DFT results

We ran r2SCAN+rVV10 with HSE06 band edges on a bilayer with gallium selenide on top of hafnium nitride iodide and found that its electron barrier from the lower sheet into the upper is 0.504 eV.
When a bilayer with magnesium bromide on top of gallium(II) sulfide is calculated with r2SCAN+rVV10 with HSE06 band edges, the electron barrier from the lower sheet into the upper is 1.36 eV.
When a bilayer with magnesium thioaluminate on top of hafnium disulfide is calculated with r2SCAN+rVV10 with HSE06 band edges, the electron barrier from the lower sheet into the upper is 1.95 eV.
We ran r2SCAN+rVV10 with HSE06 band edges on a bilayer with Mo0.25W0.75Te2 on top of HfSeS (remark: unreliable, as it has next to no gap) and found that its electron barrier from the lower sheet into the upper is 1.04 eV.
When a bilayer with magnesium chloride on top of Bi2Te2Se is calculated with r2SCAN+rVV10 with HSE06 band edges, the electron barrier from the lower sheet into the upper is 3.18 eV.
When a bilayer with gallium germanium telluride on top of MgAl2Se4 is calculated with r2SCAN+rVV10 with HSE06 band edges, the electron barrier from the lower sheet into the upper is -0.469 eV.
We ran r2SCAN+rVV10 with HSE06 band edges on a bilayer with molybdenum diselenide on top of PtTeS and found that its electron barrier from the lower sheet into the upper is 1.26 eV.
When a bilayer with Sb2Te2Se on top of tin disulfide is calculated with r2SCAN+rVV10 with HSE06 band edges, the electron barrier from the lower sheet into the upper is 0.334 eV.
We ran r2SCAN+rVV10 with HSE06 band edges on a bilayer with cadmium chloride on top of tin diselenide and found that its electron barrier from the lower sheet into the upper is 1.50 eV.
When a bilayer with cadmium chloride on top of Mo0.5W0.5Te2 is calculated with r2SCAN+rVV10 with HSE06 band edges, the electron barrier from the lower sheet into the upper is 0.0756 eV.
When a bilayer with cadmium chloride on top of In2Se3-oct is calculated with r2SCAN+rVV10 with HSE06 band edges, the electron barrier from the lower sheet into the upper is 1.84 eV.
We ran r2SCAN+rVV10 with HSE06 band edges on a bilayer with gallium germanium telluride on top of In2Se3-oct (remark: unreliable, as it has next to no gap) and found that its electron barrier from the lower sheet into the upper is 1.09 eV.
When a bilayer with In2Se3-tet on top of platinum diselenide is calculated with r2SCAN+rVV10 with HSE06 band edges, the electron barrier from the lower sheet into the upper is 0.101 eV.
When a bilayer with cadmium bromide on top of WSeTe is calculated with r2SCAN+rVV10 with HSE06 band edges, the electron barrier from the lower sheet into the upper is -0.392 eV.
When a bilayer with Bi2Te2Se on top of PtSSe is calculated with r2SCAN+rVV10 with HSE06 band edges, the electron barrier from the lower sheet into the upper is -1.13 eV.
When a bilayer with lanthanum oxychloride on top of antimonene is calculated with r2SCAN+rVV10 with HSE06 band edges, the electron barrier from the lower sheet into the upper is 1.22 eV.